Computed values

1. gas-phase reaction Ti(C5Me5)F3 → Ti(C5Me5)F2 + F: PBE0-D3(BJ) ΔH_diss(298 K) of the bond 522.5 kJ mol⁻¹, reaction entropy at 298 K and 1 bar 144 J/(mol K)
2. Si3N4 on polar Al0.25Ga0.75N surfaces, Al atom (bonded to 3 N at 1.84 Å; 0.0 Å from the defect's centre; 1.2 Å into the Al0.25Ga0.75N from the interface at the metal face (0001) of Al0.25Ga0.75N) at an Al dangling bond (backed by three N) (charge +1; 1.2 Å into the Al0.25Ga0.75N from the interface at the metal face (0001) of Al0.25Ga0.75N) in a stack: HSE06 ΔSCF (remark: atoms' shifts narrowly missed their lab check; one small model of the interface; the frozen core made Al's shifts 12% off in test molecules) Al 2p core-level shift (CLS) referenced to the same atom in the defect-free cell 1.58 eV
3. Rh in Fm-3m, N_i-O_i defect pair, cell with 108 lattice sites, solute–solute distance 3.32 Å, 1 bridging host atom, N 6-fold and O 4-fold coordinated to Rh: PBEsol on rescaled r2SCAN geometries (remark: not checked against measurements) binding energy E_b (positive values indicate an attractive interaction) -0.194 eV
4. a-SiO2 (4.1 Si-CH3/nm²), surface O atom (bonded to 2 Si, and to Hf of the adsorbate; 2.4 Å below the adsorbate-free surface's top heavy atom) beside intact adsorbed Hf(OMe)4, adsorbed at an areal density of 0.69/nm²: PBEsol ΔSCF on r2SCAN+rVV10 geometries (remark: its lab check passed, but had no case like this; one small patch, and a learned potential made the glass) O 1s XPS binding energy referred to the vacuum level of the surface before adsorption and calibrated to a single measured peak 537.21 eV, O 1s CLS relative to the substrate component -0.09 eV
5. gas-phase reaction Si(CH3)3(NHSi(CH3)3) + Si(OH)3(Si(OH)3) → Si(CH3)3(Si(OH)3) + Si(CH3)3(NHSi(OH)3), second reactant: a molecular model of an oxygen vacancy, which is an Si-Si bond; surface modeled: silica: ωB97M-V//ωB97X-D3(BJ) quantum tunnelling correction factor at 100 °C from the Eckart model for the highest transition state 1, quantum tunnelling correction factor at 200 °C from the Eckart model for the highest transition state 1, quantum tunnelling correction factor at 300 °C from the Eckart model for the highest transition state 1, quantum tunnelling correction factor at 400 °C from the Eckart model for the highest transition state 1
6. amorphous InGaZnO_x (In/Ga/Zn molar ratio 4/2/3), O atom (bonded to 2 In and 1 Ga; 3.64 Å from the defect) at an O vacancy holding two H (charge +2; as one H on metal and a hydroxyl; the missing O was bonded to 3 In and 1 Zn; nearest metals In at 2.0 Å, Zn at 2.1 Å, In at 2.3 Å, In at 2.7 Å and Ga at 3.1 Å): LAK on r2SCAN geometries (remark: such values missed their lab check; a learned potential made the glass) ¹⁷O quadrupolar coupling constant C_Q 3.67 MHz
7. Ta/AlN(10-10) (single adatom, bare surface): GGA-PBEsol (remark: the same calculation in r2SCAN+rVV10 missed its lab check on barriers; assumes that the spin changes freely along the path) adatom migration barrier for hopping in the most favorable direction 0.981 eV, adatom migration barrier for hopping in the second most favourable direction 3.515 eV
8. InGaZnO4 in the amorphous state, O atom (bonded to 2 Ga and 2 Zn at 1.82 to 2.27 Å), quenched sample no. 2, free of defects: LAK on r2SCAN geometries (remark: such values missed their lab check; a learned potential made the glass) ¹⁷O quadrupolar coupling constant C_Q 4.04 MHz